DFT results

monoclinic AlAuSb4O12 (space group P2/m) (+1.6% biaxial strain in the (010) plane) was studied in DFT-PBE, where its strain-induced change in total energy equals 3.139 meV per atom and its ⟨σ<sub>∥</sub>⟩ (tension positive) equals 2.478 GPa. Within DFT-r2SCAN, CuAu-type copper indium disulfide ([100] axis strained uniaxially by +2%) is found to have a strain-induced change in total energy of 2.152 meV per atom and a uniaxial normal stress (compression negative) of 1.624 GPa. Ti<sub>2</sub>WSi<sub>2</sub>Ge<sub>4</sub> (space group C2) ([010] axis strained uniaxially by +1.6%) was studied in MACE-MPA-0 (machine-learned potential), where its strain-induced change in total energy equals 2.714 meV per atom and its uniaxial normal stress (compression negative) equals 3.505 GPa. zinc-blende cadmium(II) sulfide (space group F-43m) ((110)-plane biaxial strain: +0.75%) was studied in PET-OMat-S (machine-learned potential), where its strain-induced change in total energy equals 0.802 meV per atom and its ⟨σ<sub>∥</sub>⟩ (tension positive) equals 0.649 GPa.